r2SCAN gives Mg3CdHf4Pd6 (Pm) a mean radius of the first coordination shell around the palladium site of 2.905 Å.